First-principles data

Calculations on Cl trapped at a vacancy of Al in Al3 Ni2 in P-3m1 (the lowest of the inequivalent Al sites, Cl next to 3 Al and 1 Ni, host Ni displaced off the lattice sites) with r2SCAN (remark: not checked against measurements; the lowest interstitial has a host atom off its site, which may take a high barrier to reach; in the undisturbed crystal it would dissolve less, bind to vacancies much more strongly and perhaps move faster; includes the vacancy's move to another kind of site) yield a binding energy of interstitial Cl to the vacancy (positive if they attract, without zero-point energy) of 2.54 eV and a binding energy of interstitial Cl to the vacancy (positive if they attract, with zero-point energy) of 2.54 eV.
Calculations on Cl trapped at a vacancy of Ti in C1 N1 Ti2 in I4_1/amd (Cl next to 5 Ti and 4 C and 5 N, host C displaced off the lattice sites) with r2SCAN (remark: not checked against measurements; the lowest interstitial has a host atom off its site, which may take a high barrier to reach; in the undisturbed crystal it would dissolve less, bind to vacancies much more strongly and perhaps move faster; the small cell strains the interstitial, raising its energy) yield a binding energy of interstitial Cl to the vacancy (positive if they attract, without zero-point energy) of 5.62 eV and a binding energy of interstitial Cl to the vacancy (positive if they attract, with zero-point energy) of 5.63 eV.